Calculations on the gas-phase dissociation GeBr2I2 → GeBrI2 + Br with r2SCAN-D4//ωB97X-D3(BJ) (remark: not checked against measurements) yield an energy required to break the bond at T = 0 K of 2.88 eV.

With r2SCAN with semicore states, we obtain for an O atom (bonded to 3 In and 1 Zn at 2.01 to 2.23 Å) in non-crystalline In–Ga–Zn oxide with [In]:[Ga]:[Zn] = 3:2:1 (defect-free, quenched sample 2) (remark: such values missed their lab check; a learned potential made the glass) a ¹⁷O QCC (C_Q) of 3.97 MHz.

With HISS, we obtain for an O dangling bond (backed by one Ge) with added H near the interface of GeO2 on Ge(001) (model 2) (4.3 Å into the amorphous GeO2 from interface 2) (remark: one site in one model; a lower structure may be missing; includes a wider rearrangement of the stack; not checked against measurements) a passivation reaction energy referenced to molecular H2 (EF at Ge mid-gap, negative = exothermic) of -1.99 eV.

With rev-vdW-DF2, we obtain for a coherent epitaxial Zn film on Ag(100) (remark: the same calculation in r2SCAN+rVV10 missed its lab check on wetting) a formation energy per atom of monolayer 1 relative to the unstrained bulk metal (negative = wetting) of -0.03 eV, a ΔEf (ML 2) per atom vs. unstrained bulk metal of -0.02 eV, a ΔEf (ML 3) per atom vs. unstrained bulk metal of 0.03 eV, a surface energy change Δγ at 1 ML, with the film metal referenced to its bulk of -0.05 J m-2, an Eb per atom at 1 ML vs. free atoms (positive = bound) of 1.13 eV and an energy of the substrate-capped first monolayer relative to the uncapped overlayer, per film atom of -0.12 eV.

With HSE06, we obtain for O_i defect in amorphous In-Ga-Zn oxide, cation ratio In:Ga:Zn = 2:1:3 (at a site where it rests at charge 0 as a peroxide ion, with O bonded to Ga at 1.91 Å, In at 2.38 Å, and O bonded to Zn at 2.01 Å, Zn at 2.02 Å, Zn at 2.15 Å) (remark: a learned potential made the glass; not checked against measurements, and a related check on crystals missed; a single hole may be bound too weakly; one site in one model; includes a lasting rearrangement of the glass) a defect correlation energy U_eff of -1.21 eV.

With G₀W₀@r2SCAN + r2SCAN relaxation energies, we obtain for interstitial N in B4C (space group Cm) (remark: a lower state may be missing; the host's gap may be too narrow; not converged with the cell's size; not checked against measurements) an E(0/-) - E_VBM of 1.32 eV.

With harmonic transition-state theory on rev-vdW-DF2, we obtain for cyclo[C(CHC)CHCHCHCH]_ad → CHCHC(CHC)CHCH_ad on the (0001) surface of Co (remark: this method missed its lab check on barriers) a log10 of the forward rate coefficient in s⁻¹ at 200 °C of 4.4, a log10 of the forward rate coefficient in s⁻¹ at 300 °C of 5.8, a log10 of the forward rate coefficient in s⁻¹ at 400 °C of 6.9 and a log₁₀ of the backward rate constant kb (s⁻¹) at 300 °C of 8.2.

With HSE06, we obtain for an Al interstitial defect (Al_i) in zinc-blende InAs (remark: this charge state isn't settled) a nearest-neighbour distance dNN of Al (neighbour: As), charge +3 of 2.53 angstrom.

With harmonic transition-state theory on optB88-vdW//rev-vdW-DF2, we obtain for the reaction MoH2Cp2* → MoHCp2* + H* on Mo(110) precovered with 11.4 H per nm² (1.75 nm² cell) (remark: the same calculation in rev-vdW-DF2 missed its lab check on clean surfaces' barriers; may be too fast, as any rise to the separated fragments isn't counted) a log10(sr) at 300 °C, with sr the reactive sticking coefficient without blocking by the layer of 0.0.

With ωB97X-D3(BJ), we obtain for gaseous EtCp⁺ (triplet, cation of: ethylcyclopentadienyl radical) (remark: a ground state's spin is unsure) a shortest carbon–hydrogen bond length of 1.092 angstrom, a maximum C–H bond length of 1.108 angstrom, a minimum C-C bond length of 1.412 angstrom and a bond length r_max(C–C) of 1.525 angstrom.

With r2SCAN ΔSCF, we obtain for an O atom (neighbours Ga at 1.88 Å (which has 4 O), In at 2.11 Å (5 O), In at 2.25 Å (6 O); 3.24 Å from the defect) at an O vacancy holding one H (charge -1; as H on metal; the missing O was bonded to 2 In and 2 Zn; nearest metals Zn at 2.0 Å, Zn at 2.1 Å, In at 2.1 Å, In at 2.3 Å and In at 3.7 Å) in non-crystalline In–Ga–Zn oxide with [In]:[Ga]:[Zn] = 5:1:6 (remark: not checked against measurements; a learned potential made the glass; metals trap two of the electrons, and in HSE06 such forms are almost never as stable as charge +1; includes a lasting rearrangement of the glass; without the cell's charged background, about 0.2 eV higher per unit of positive charge) a ΔBE(O 1s) relative to the O mean in the defect-free film of -0.05 eV.

Calculations on F-doped amorphous Ga-Zn-O (one F_O, Ga:Zn = 5:1) (at an O site originally bonded to Ga at 1.80 Å, Ga at 1.83 Å, Zn at 2.03 Å, Fermi level at the conduction band minimum, against ½F2 and ½O2) with HSE06 (remark: a learned potential made the glass; not checked against measurements; one site in one model) yield a formation energy of the defect in the +1 charge state of -0.19 eV.

With a collision-limit estimate on ωB97M-V//PBE0-D3(BJ), we obtain for the gas-phase reaction Si(tBu)Cl3 → SiCl3 + tBu (remark: not checked against measurements) a log10 of an upper bound on the high-pressure rate constant in s⁻¹ at 200 °C of -19.5, a log10 of an upper bound on the high-pressure rate constant in s⁻¹ at 300 °C of -12.5 and a log10 of an upper bound on the high-pressure rate constant in s⁻¹ at 400 °C of -7.6.

With r2SCAN ΔSCF, we obtain for a substitutional Sn impurity at the Hf site (Sn_Hf) in monoclinic HfO2 (space group P21/c, #14) (charge 0, atom: O with 3 Hf at 2.11 to 2.20 Å and 1 Sn at 2.39 Å, 2.4 Å from the defect) (remark: such values missed their lab check) an O 1s binding energy shift with respect to the corresponding site in the pristine bulk of -0.29 eV, an O 1s core-level binding energy shift relative to the average over O sites in the perfect crystal of -0.04 eV, an O 1s initial-state CLS vs. the equivalent site in defect-free bulk of -0.22 eV and a screening contribution to the O 1s binding-energy shift with respect to the corresponding site in the pristine crystal of -0.07 eV.

Calculations on the etch step *NbOCl + *Cl → NbOCl2(g) (the Nb is an adatom, and takes Cl from the terrace) on Nb(110) with a terrace Cl coverage of 0.8 nm⁻² (1.23 nm² cell) with rev-vdW-DF2//r2SCAN+rVV10 (remark: not checked against measurements; the open-shell product is less sure) yield a ΔEr for forming the separated products of 5.45 eV and a desorption energy (E_des) of the gas-phase product of 5.18 eV.

With r2SCAN-D4//ωB97X-D3(BJ), we obtain for the gas-phase dissociative ionization e⁻ + CoO(OH)2 → Co(OH)2⁺ + O + 2 e⁻ (remark: not checked against measurements) a minimum energy thermochemically required for the reaction at 0 K of 12.34 eV.

With DD-PBE0, we obtain for oxygen interstitial in low-density a-InGaZnO4 with a density of 4.75 g cm⁻³ (at a site where it rests at charge 0 as a peroxide ion, with O bonded to Zn at 1.95 Å, In at 2.15 Å, and O bonded to Zn at 2.12 Å, In at 2.29 Å, In at 2.31 Å) (remark: a learned potential made the glass; not checked against measurements, and a related check on crystals missed; a single hole may be bound too weakly; one site in one model) a defect correlation energy U_eff of -0.18 eV.

With DLPNO-CCSD(T)/CBS//B3LYP-D4 plus ωB97M-V/SMD solvation, we obtain for Si–C bond cleavage in the SiC or SiCO cluster model Si(OH)2F-CH2SiH3 by OH⁻ in aqueous solution (3 further explicit waters, etchant at 1 mol/L, associative path) (remark: this method missed its lab check; the change with temperature is unreliable) a log10(k_Eyring/s⁻¹) per bond at 80 °C with 1 mol/L etchant of -4.4.

Calculations on the gas-phase ion-pair formation e⁻ + In(C5Me5) → In⁺ + C5Me5⁻ + e⁻ with PBE0-D3(BJ)//ωB97X-D3(BJ) (remark: not checked against measurements) yield a minimum energy thermochemically required for the reaction at 0 K of 7.38 eV.

Calculations on an O atom (neighbours Ga at 1.81 Å (which has 3 O), Zn at 1.94 Å (4 O), Zn at 1.96 Å (4 O); 3.23 Å from the defect) at an O vacancy (charge +1; the missing O was bonded to 1 In, 1 Ga and 2 Zn; nearest metals Ga at 1.9 Å, Zn at 1.9 Å, In at 2.1 Å, Zn at 2.4 Å and In at 3.3 Å) in non-crystalline In–Ga–Zn oxide with [In]:[Ga]:[Zn] = 1:1:2 with r2SCAN (remark: a learned potential made the glass; it may ionize in a larger cell; this form is never the stable one in HSE06) yield a s-channel spin population in the atom's projector augmented-wave sphere of 0.003 electrons and a l = 1 projected spin population in the atom's PAW augmentation sphere of 0.063 electrons.

Calculations on Cu(111) with one top-layer Cu atom replaced by In with RPBE on rescaled rev-vdW-DF2 geometries (remark: the same calculation in rev-vdW-DF2 missed its lab check on pure metals) yield an E_subst for In replacing Cu, with μ(In) = E(InH3, gas) − (3/2)E(H2, gas) and μ(Cu) = E(solid Cu) per atom of -2.31 eV and a seg. energy (ref. like site at depth 4.1 Å, negative favors this site) of -1.03 eV.

With RPBE at r2SCAN's lattice, we obtain for Bi on Si's site next to interstitial N in diamond cubic Si (space group Fd-3m) (charge 0, Cs symmetry) a mean N–Si distance over 3 neighbors of the defect N atom in a 64-site cell with one k-point of 1.745 angstrom.

With HSE06, we obtain for a substitutional Rh impurity at the Ga site (Rh_Ga) in hexagonal GaN an emission FWHM at 300 K for electron capture in charge state +1 of 0.54 eV.

Calculations on perovskite SrTiO3 with 4 Sr replaced by Y and 4 Ti by Al in a supercell of 8 formula units (one quasi-random cell, stress-free, space group P1, pseudocubic axes a ≤ b ≤ c) with LDA (remark: not checked against measurements; the cell is polar, so this may be a frozen ferroelectric's response; omits the quantum motion that keeps real SrTiO3 non-polar; includes local shifts around the defects) yield an ionic polarization calculated from formal charges of 1.9 μC/cm2.